Calculated properties

Calculations on hexagonal ordered Cu3Al0.5Ga0.5 in P-6m2 with SCAN+rVV10 yield a volume per atom of 11.8 Å3/atom.